Calculated properties

Within r2SCAN+rVV10//rev-vdW-DF2, an adlayer of SiH on Ru(10-15) (1.35 nm² cell) (remark: a forced packing, past saturation) is found to have a mean energy of formation per adsorbate from SiH4(g) and H2(g) at 17.7 per nm² of -1.11 eV.
an adlayer of atomic Cl on Si-terminated TiSi(210) (axes b < c < a) (0.97 nm² cell) was studied in rev-vdW-DF2 (remark: not checked against measurements), where its average formation energy per adsorbate at a coverage of 8.2 nm⁻², relative to gas-phase Cl2 equals -2.01 eV and its average formation energy per adsorbate at a coverage of 10.3 nm⁻², relative to gas-phase Cl2 equals -1.76 eV.
atomic H overlayer on the Hf-N co-terminated (100) face of HfN (supercell area of 1.03 nm²) was studied in r2SCAN+rVV10//rev-vdW-DF2 (remark: not checked against measurements; the program warned about an electronic state), where its average formation energy per adsorbate at a coverage of 1.0 nm⁻², relative to gas-phase H2 equals -0.57 eV, its average formation energy per adsorbate at a coverage of 3.9 nm⁻², relative to gas-phase H2 equals -0.47 eV, its average formation energy per adsorbate at a coverage of 9.7 nm⁻², relative to gas-phase H2 equals -0.40 eV, its average formation energy per adsorbate at a coverage of 11.7 nm⁻², relative to gas-phase H2 equals -0.40 eV, its average formation energy per adsorbate at a coverage of 13.6 nm⁻², relative to gas-phase H2 equals -0.40 eV and its average formation energy per adsorbate at a coverage of 15.6 nm⁻², relative to gas-phase H2 equals -0.40 eV.
a layer of Zr adatoms on Si-terminated ZrSi2(021) (lattice parameters c < a < b) (supercell area of 0.92 nm²) was studied in r2SCAN+rVV10//rev-vdW-DF2 (remark: not checked against measurements; the surface itself rearranges; at best metastable in rev-vdW-DF2; may be too high, as it was run without spin; may be far too high, as forms that rebuild the surface were set aside), where its integral formation energy per adsorbate at 13.1 nm⁻², Zr(s) reference equals -0.02 eV.
NH adlayer on the Co/Si-terminated CoSi(100) surface (supercell area of 1.17 nm²) was studied in RPBE//rev-vdW-DF2 (remark: not checked against measurements; the surface itself rearranges), where its mean energy of formation per adsorbate from NH3(g) and H2(g) at 17.9 per nm² equals 1.17 eV and its mean energy of formation per adsorbate from NH3(g) and H2(g) at 20.5 per nm² equals 1.28 eV.
Mo(321) slab with a NH adsorbate layer (supercell area of 1.11 nm²) was studied in RPBE//rev-vdW-DF2 (remark: the surface itself rearranges; a forced packing, past saturation), where its mean energy of formation per adsorbate from NH3(g) and H2(g) at 21.6 per nm² equals 0.58 eV.
an adlayer of atomic Cl on Cu(111) (0.9 nm² cell) was studied in RPBE//rev-vdW-DF2, where its average formation energy per adsorbate at a coverage of 1.1 nm⁻², relative to gas-phase Cl2 equals -1.53 eV, its average formation energy per adsorbate at a coverage of 3.3 nm⁻², relative to gas-phase Cl2 equals -1.54 eV, its average formation energy per adsorbate at a coverage of 4.4 nm⁻², relative to gas-phase Cl2 equals -1.54 eV, its average formation energy per adsorbate at a coverage of 5.5 nm⁻², relative to gas-phase Cl2 equals -1.52 eV, its average formation energy per adsorbate at a coverage of 6.7 nm⁻², relative to gas-phase Cl2 equals -1.47 eV and its average formation energy per adsorbate at a coverage of 7.8 nm⁻², relative to gas-phase Cl2 equals -1.40 eV.
an atomic C adlayer on Si-terminated hexagonal MoSi2(10-11) (supercell area of 1.07 nm²) was studied in r2SCAN+rVV10//rev-vdW-DF2 (remark: not checked against measurements; the surface itself rearranges; lies above a mixture of thinner and denser layers in rev-vdW-DF2), where its mean energy of formation per adsorbate from CH4(g) and H2(g) at 9.4 per nm² equals 2.35 eV.